DFT results

trigonal Al3Ni2 [P-3m1], Br_i, Br on the Ni site with the host atom pushed off it, p(Br2) = 1 bar, assuming no compound formation
functional: PBEsol on rescaled r²SCAN geometries
remark: not checked against measurements; the lowest interstitial has a host atom off its site, which may take a high barrier to reach
common logarithm of the equilibrium Br-to-host atom ratio in solid solution at 100 °C: -43.2
common logarithm of the equilibrium Br-to-host atom ratio in solid solution at 400 °C: -25.8
common logarithm of the equilibrium Br-to-host atom ratio in solid solution at 800 °C: -17.6